DFT results

m-hafnium oxide, pair made of a Nb dopant on a Hf site and a C dopant on an O site (Nb_Hf–C_O), charge -2, spin 1/2, on the O site with 4 Hf at a mean 2.20 Å, about C1 symmetry, nucleus: O with 3 Hf at 2.12 to 2.22 Å and 1 Nb at 2.22 Å, 2.22 Å from the atom with the most spin
functional: HSE06 hybrid DFT
oxygen-17 hyperfine interaction tensor eigenvalue closest to zero: -0.16 MHz
oxygen-17 hyperfine interaction tensor eigenvalue with the middle absolute value: 1.77 MHz
principal component of A(¹⁷O) with the largest absolute value: -10.8 MHz
core contribution to the ¹⁷O Fermi contact term: 1.47 MHz

monoclinic ZrO2 [P21/c], Al on Zr's site next to Si on Zr's site, charge 0, spin 1/2, about C1 symmetry, nucleus: O with 1 Si at 1.66 Å and 2 Zr at 2.21 to 2.78 Å, 2.12 Å from the atom with the most spin
functional: HSE06 hybrid DFT
remark: a lower, rearranged state exists
oxygen-17 hyperfine interaction tensor eigenvalue closest to zero: -10.3 MHz
oxygen-17 hyperfine interaction tensor eigenvalue with the middle absolute value: -11.7 MHz
principal component of A(¹⁷O) with the largest absolute value: -199 MHz
core contribution to the ¹⁷O Fermi contact term: 53.1 MHz